DFT results

bare amorphous HfO2, full inhibitor layer of aniline (bound by aniline → C6H6N* + H*), 1.19 nm² cell, 1.7 molecules per nm² | HSE06-D3(BJ)//r2SCAN+rVV10 (remark: r2SCAN+rVV10 missed its lab check on layers' densities and losses; one patch of a glass that a learned potential made) | average reaction energy per molecule -2.21 eV | re-adsorption reaction energy of the least strongly bound molecule -2.48 eV
isolated neutral Si–Ba atom pair, vs. Ecm, classical scattering on the repulsive part of V(r), lowest state found | scalar-relativistic r2SCAN (remark: not checked against measurements) | cross section for momentum transfer at an energy of 100 eV 4.65 Å² | cross section for momentum transfer at an energy of 300 eV 2.64 Å² | cross section for momentum transfer at an energy of 1000 eV 1.29 Å² | cross section for momentum transfer at an energy of 3000 eV 0.609 Å²
gaseous MoCl(CO)5, name: pentacarbonylchloromolybdenum | ωB97M-V//ωB97X-D3(BJ) | ground state multiplicity M 2
titanium (Ti) (P63/mmc), interstitial B atom, p(B2H6) = p(H2) = 1 bar, assuming no compound formation | PBEsol on rescaled r2SCAN geometries (remark: the same calculation in r2SCAN missed its lab check on heats of solution; beyond the dilute limit, so only a formal value) | log₁₀ ceq (dissolved B atoms per host atom, T = 100 °C) 9.6 | log₁₀ ceq (dissolved B atoms per host atom, T = 400 °C) 7.6 | log₁₀ ceq (dissolved B atoms per host atom, T = 800 °C) 6.8
diamond (carbon), interstitial Zn atom, charge state +2, free-carrier scattering neglected, defect concentration 1 × 10²⁰ cm⁻³ | r2SCAN + T-matrix and Boltzmann transport (remark: this method missed its lab check on dopants that give free carriers; may not be converged in the phonon mesh) | κL (300 K, massless defect, IFC perturbation only) 394 W m-1 K-1
the reaction CHCCHCHC* → CHCCH* + CHC* on N-terminated ε-TaN(10-11) | r2SCAN+rVV10//rev-vdW-DF2 (remark: the same calculation in rev-vdW-DF2 missed its lab check; the barrier may be far too high, as the path may not begin at the reactant's lowest pose) | Ea from the adsorbed reactant 1.35 eV
Ru(C2H5)* dissociation to Ru(CH3CH)* + H* at the (10-15) surface of ruthenium | harmonic transition-state theory on RPBE//rev-vdW-DF2 | log10(k1/s⁻¹), forward step, T = 200 °C 10.1 | log10(k1/s⁻¹), forward step, T = 300 °C 10.6 | log10(k1/s⁻¹), forward step, T = 400 °C 11.0 | log10(k_rev/s⁻¹) at 300 °C, per site at unit coverages 6.7
(2×1) Si(100) with one hydrogen atom chemisorbed on each atom of the surface dimers, etch step H2O2(g) → H2O (near the surface, with no covalent bond to it) + O (on the site's own Si and its neighbour Si), with the surface's Si-Si parted (the first reaction of H2O2 near the Si-O back bond of (*O)(*Si)(*SiH)SiH; O inserted in one of its back bonds), 1.18 nm² supercell | r2SCAN+rVV10 (remark: this method missed its lab check on barriers; another bond may react more easily) | E(TS) − E(adsorbed reactants) 0.52 eV | transition-state energy relative to the separated reactants 0.14 eV | energy barrier for the reverse reaction 5.96 eV | largest energy rise from any state to a later one on the reaction profile (overall barrier) 0.52 eV
SnMe(NMe2)3 adsorbed on hydroxylated α-Al2O3(0001), with 15.3 bridging OH per nm², molecularly adsorbed at 0.73 per nm² | r2SCAN+rVV10 | closest H···N hydrogen-bonding contact, surface O-H as donor 1.93 Å | largest adsorption-induced change in Sn-N bond length 0.034 Å | largest adsorption-induced change in C-N bond length 0.017 Å
interstitial Cl in amorphous In-Ga-Zn-O with an In:Ga:Zn atomic ratio of 2:2:1, site mean, EF set to the CBM, μ = ½E(Cl2) | HSE06 (remark: a learned potential made the glass; not checked against measurements) | ΔEf (charge -1) -0.57 eV
gas-phase dissociative ionization e⁻ + InMe(OH) → In(OH) + CH3⁺ + 2 e⁻ | B2GP-PLYP-D3(BJ)//ωB97X-D3(BJ) (remark: not checked against measurements) | minimum energy thermochemically required for the reaction at 0 K 10.32 eV
gaseous ReO2H, name: hydridodioxorhenium | ωB97M-V//ωB97X-D3(BJ) (remark: not checked against measurements) | anion VDE 2.68 eV
copper (Cu) (Fm-3m), atomic hydrogen adsorbed on the (111) surface, unreconstructed vicinal (557), A-type steps, 12.4 Å terraces, one H per 7.6 Å of step, H in an hcp site at the step, bound to 2 terrace and 1 step-foot Cu atoms | PBEsol | height relative to the unrelaxed step edge -1.11 Å | Δx from the unrelaxed step edge (+x towards the lower terrace) 3.00 Å | minimum H-Cu distance 1.72 Å
an O vacancy with added F near the interface of amorphous SiO2 on amorphous InGaZnO4 (model 2), 0.5 Å into the amorphous InGaZnO4 from interface 2 | HSE06 (remark: one site in one model; the defect moves or rebonds away from this site; a lower structure may be missing; not checked against measurements) | binding energy relative to interstitial F 5.4 Å into amorphous SiO2, bound positive, Fermi level at the amorphous InGaZnO4 valence band edge 0.87 eV | E_bind (> 0 if bound) relative to interstitial F 5.4 Å into amorphous SiO2, EF at mid-gap (a-InGaZnO4) 2.18 eV | Eb (positive if bound) vs. interstitial F 5.4 Å into amorphous SiO2, EF at the conduction band minimum of amorphous InGaZnO4 2.88 eV
non-crystalline In–Ga–Zn oxide with [In]:[Ga]:[Zn] = 5:1:3, Ga atom (neighbours O at 1.89, 1.91, 2.00 and 2.03 Å; H at 1.73 Å; nearest metal In at 3.08 Å; 1.73 Å from the defect) at an O vacancy holding two H (charge +2; as one H on metal and a hydroxyl; the missing O was bonded to 3 In and 1 Ga; nearest metals Ga at 1.8 Å, In at 2.3 Å, In at 2.3 Å, In at 2.3 Å and In at 3.5 Å) | HSE06 on r2SCAN geometries (remark: such values missed their lab check; a learned potential made the glass) | ⁷¹Ga quadrupole coupling C_Q (eQV_zz/h) -25.8 MHz | EFG asymmetry parameter η 0.76
amorphous TiO2 with 4.1 OH per 100 Å² of surface, reaction C5H13O2Si* + H2O → C5H14O3Si + H* at a full inhibitor layer of trimethoxy(propyl)silane (bound by Si(nPr)(OMe)3 + H* → SiC5H13O2* + CH4O; 2.0 per nm²), 1.46 nm² periodic slab, gas held at 10 Pa | transition-state theory on ωB97M-V//r2SCAN+rVV10 (remark: r2SCAN+rVV10 missed its lab check on layers' densities and losses; one patch of a glass that a learned potential made; the reference surface relaxed to a lower form) | log10 of the surface reaction rate constant relative to the adsorbed state, k in s⁻¹, T = 250 °C -6.1
amorphous InGaZnO4, O atom (bonded to 1 In, 1 Ga and 2 Zn; 3.33 Å from the defect) at interstitial H (charge -1; as H on metal; nearest metals Zn at 1.7 Å, Zn at 1.7 Å, In at 2.6 Å, Ga at 3.3 Å and Zn at 3.3 Å) | r2SCAN (remark: such values missed their lab check; a learned potential made the glass; usually not the lowest form at this charge) | ¹⁷O quadrupolar coupling constant C_Q 2.05 MHz | EFG asymmetry parameter η 0.42
aluminum (Al) (Fm-3m), cleavage fracture on a (111) plane decorated with Ir_Al substitutional defects, Ir areal density 3.63 nm⁻², i.e. 1 per 4 in-plane primitive cells, uncharged cell, interlayer spacing 2.30 Å at the cut | r2SCAN | rigid-body separation energy E_sep at a crack opening of 0.25 Å 0.193 J/m² | rigid-body separation energy E_sep at a crack opening of 0.45 Å 0.504 J/m² | rigid-body separation energy E_sep at a crack opening of 0.49 Å 0.570 J/m² | rigid-body separation energy E_sep at a crack opening of 0.65 Å 0.833 J/m² | rigid-body separation energy E_sep at a crack opening of 0.9 Å 1.188 J/m² | rigid-body separation energy E_sep at a crack opening of 1.4 Å 1.648 J/m²
CH2CO_ads on molybdenum (110) | rev-vdW-DF2 (remark: this method missed its lab check on binding energies) | ΔG_ads (harmonic approximation, 200 °C, 10 Pa) -1.47 eV | ΔG_ads (harmonic approximation, 300 °C, 10 Pa) -1.19 eV | ΔG_ads (harmonic approximation, 400 °C, 10 Pa) -0.92 eV
normal Si-Si bond near the interface between SiO2 and Si0.75Ge0.25(001) strained to the Si lattice constant, 1.4 Å into Si0.75Ge0.25 from interface no. 1, site having 1 O and 3 Si atoms as bonding partners | HSE06 (remark: one site in one model) | spin-only total magnetic moment of the supercell, charge state +2 0.00 μ_B | smallest Si-Si interatomic distance across the vacant site (charge state +2) 3.06 Å
a-InGaZnO (In:Ga:Zn = 3:1:1) with one O atom replaced by N, site-averaged | r2SCAN (remark: a learned potential made the glass; not checked against measurements, and a related check on crystals missed; a single hole may be bound too weakly) | effective U parameter (correlation energy) 0.22 eV
B-doped wurtzite AlN with B on 4.17% of cation sites, (0001) thin film under +3% biaxial strain, one quasirandom Al46B2N48 supercell | PBEsol (remark: the same calculation in r2SCAN+rVV10 missed its lab check) | thickness-extensional coupling factor squared, k_t² 16.5 %
CH3CH on Si-terminated TiSi(210) (b < c < a setting) | rev-vdW-DF2 (remark: this method missed its lab check) | ΔE_form (ref. CH4(g) and H2(g)) 1.02 eV
clean Si0.5Ge0.5(001)-2×1, band of the Si-H stretch of SiH bonded to two Cl and Si (one mode per cell) at the reacting site after the step SiH2Cl2(g) → SiHCl2* + H* (at the two atoms of one dimer (bare Si and bare Si)), 2.5 nm² supercell | PBEsol (remark: the product may have lower forms) | average bond length for the stretching mode 1.496 Å